Calculated properties

When indium disilicate [P2₁/m] (+0.75% [100] uniaxial strain) is calculated with PBEsol (remark: doubtful), the harmonic mean of the directional hole effective masses is 3.769 m_e.

When MoTi₄N₅ [I4/mmm] is calculated with PBEsol, the bulk modulus K is 314 GPa.

We ran PBEsol on Sc3InAl2N6 [Amm2] and found that its enthalpy of formation is -1.35 eV per atom.

We ran LDA on HgInAsSe [R3m] and found that its reflectance R at λ = 589 nm is 39.23 %, its RI at 589 nm is 3.308, its optical extinction coefficient at a wavelength of 589 nm is 1.793, its RI at 193 nm is 1.483 and its optical extinction coefficient at a wavelength of 193 nm is 2.061.